Formula & Symmetry & System & Functional & Remark & Result & expt. \\
\hline
cubic Nb$_3$Au & Pm$\bar{3}$n & using the Nb$_3$Rh cell parameters & DFT-PBE & - & density of states within about 0.2 eV of the Fermi level 1.369 states/eV per atom & - \\
rhombohedral Ga$_3$LuO$_6$ & R3 & - & DFT-PBE & doubtful & hole mass (harmonic mean over directions) 2.658 m_e & - \\
trigonal WMo$_3$S$_6$Se$_2$ & P3m1 & +2% biaxial strain parallel to (0001) & PBE+D3(BJ) & - & volume 18 Å³ per atom & - \\
tetragonal Sr$_2$HfPbO$_6$ & I4/m & - & DFT (LDA) & - & lowest optical phonon at the zone centre (negative if imaginary) -107.6 cm⁻¹ & - \\
orthorhombic Mn$_3$CuAu$_2$Sn$_2$ & Amm2 & - & vdW-DF-C09 & - & volume 16 Å³ per atom & - \\
tetragonal Cs$_2$Sn$_2$Cl$_3$Br$_3$ & P$\bar{4}$m2 & - & PW91 & - & energy of formation -1.5 eV per atom & - \\
hexagonal WMoN$_2$ & P$\bar{6}$m2 & - & DFT-PBEsol & - & energy of formation -0.5 eV per atom & - \\
trigonal PbTiCSn & P3m1 & - & PET-OMat-S (machine-learned potential) & doubtful: it includes the strain energy of another functional's geometry & energy of formation 0.4 eV per atom & - \\
monoclinic WTi$_3$Si$_2$Ge$_2$ & Pm & - & rSCAN & doubtful: it includes the strain energy of another functional's geometry & energy of formation -0.3 eV per atom & - \\
tetragonal ZrVN$_2$ & P4/mmm & - & MACE-MPA-0 (machine-learned potential) & - & shear modulus (Hill average) 100.7 GPa; Young's modulus (Hill average) 263.6 GPa; elastic constant C11 364.8 GPa; elastic constant C12 171.2 GPa; elastic constant C13 144.3 GPa; elastic constant C33 421.3 GPa & - \\
SrCu2O2 & I41/amd & -1.6% biaxial strain in the (001) plane & rigid-ion Morse (force field) & doubtful: it relaxed to a cell whose proportions differ from the given one's by over 8% & energy relative to the unstrained cell 2.265 meV/atom; mean in-plane stress, positive in tension -1.734 GPa & - \\
orthorhombic ScCuOTe & Pmm2 & +2% biaxial strain parallel to (001) & SevenNet-l3i5 (machine-learned potential) & - & volume 19 Å³ per atom & - \\
PbF2 & Fm-3m & - & DFT-PBE & - & calculated smallest direct gap 4.561 eV & band gap = 5.0 eV (cubic) \\
tetragonal Cs$_2$HgBiCl$_6$ & P4/mmm & - & MACE-MPA-0 (machine-learned potential) & - & shear modulus (Hill average) 8.01 GPa; Young's modulus (Hill average) 21.38 GPa; elastic constant C11 58.56 GPa; elastic constant C12 13.94 GPa; elastic constant C13 7.81 GPa; elastic constant C33 29.35 GPa & - \\
2H-niobium diselenide & - & - & r2SCAN+rVV10 & - & density of states within about 0.2 eV of the Fermi level 0.927 states/eV per atom & - \\
trigonal SnGe$_5$Si$_2$ & P3m1 & P3m1 atomic arrangement with 40% mixed pairs & DFT-PBEsol & - & volume 23 Å³ per atom & - \\
HfZr2TiO8 & C222 & +1% biaxial strain in the (001) plane & DFT-HSE06 & - & calculated band gap 4.6 eV & - \\
hexagonal LiAu$_2$CuSe$_2$ & P$\bar{6}$m2 & - & PET-OMAD-S (machine-learned potential) & - & energy of formation -0.1 eV per atom & - \\
orthorhombic BaMnSTe & Pmm2 & - & DFT-PBE & - & energy of formation -1.2 eV per atom & - \\
Hf3Sn3N8 & R-3m & - & MACE-MPA-0 (machine-learned potential) & - & volume 14 Å³ per atom & - \\
monoclinic Ti$_4$CN$_3$ & C2/m & +1.5% biaxial strain parallel to (001) & MACE-MPA-0 (machine-learned potential) & - & energy relative to the unstrained cell 7.888 meV/atom; mean in-plane stress, positive in tension 8.469 GPa & - \\
Ni4Au5Sn3 & P3m1 & - & DFT-PBEsol & - & volume 16 Å³ per atom & - \\
orthorhombic WMoO$_6$ & Pmm2 & uniaxial strain ∥ [001]: +1.5% & DFT (LDA) & - & volume 14 Å³ per atom & - \\
tetragonal ZrTiS$_4$ & P$\bar{4}$m2 & - & GFN1-xTB (tight binding) & - & volume 19 Å³ per atom & - \\